Simulation summary

We ran HSE06 on Ba$_2$TiRuO$_6$ (P4/mmm) and found that its largest on-site spin moment is 1.372 Bohr magnetons.